Simulation summary

InCrO3 (space group Pnma), (100) surface, 5.4 Å film / PBEsol (remark: not the ground state) / E_vac − EF 4.68 eV